amorphous SiO2 with 4.1 OH per nm², band of the bend of OH bonded to Si (the lower in wavenumber of 2 such; 2 modes per cell) at the reacting site after the step O-H* + SiMe3(NEt2) → O-SiMe2(NEt2)* + CH4, 1.5 nm² cell by rev-vdW-DF2 (remark: such values missed their lab check in r2SCAN+rVV10; one small patch, and a learned potential made the glass; the product may have lower forms) → harmonic wavenumber (intensity-weighted mean) 1065 cm-1
hydroxylated monoclinic HfO2(-111), with 2.3 terminal OH and 2.3 bridging OH per nm², band of the Hf-O stretch of O bonded to two Hf and Ru (the lower in wavenumber of 2 such; one mode per cell) at the reacting site after the step O-H* + RuCp2 → O-Ru(C5H5)* + CpH, 1.3 nm² cell by GGA-PBEsol (remark: such values missed their lab check in r2SCAN+rVV10; the product may have lower forms; less sure, as it couples to atoms that were held) → harmonic wavenumber 502 cm-1
H/Si(100)-(2×1) at 1 ML coverage (one H on each dimerized Si), band of the B-H stretch of BH bonded to B and Si (one mode per cell) at the reacting site after the step Si-H* + B2H6 → Si-B2H5* + H2, supercell cross-section 1.2 nm² by GGA-PBEsol (remark: the product may have lower forms) → harmonic wavenumber 2555 cm-1